Computed values

PBEsol on HSE06 geometries predicts that Li replacing Mg neighboring Li replacing Mg in periclase (MgO) (charge -1, spin 1/2, about C2v symmetry, nucleus: Mg with 6 O at 2.06 to 2.14 Å, 4.78 Å from the atom with the most spin, mean of 2 alike) (remark: HSE06, which gave the structure, may spread the hole too far; the isotropic part lacks core polarization) has an isotropic ²⁵Mg hyperfine coupling a of 0.49 MHz and an axial ²⁵Mg hyperfine coupling b (A∥ = a + 2b) of -0.13 MHz.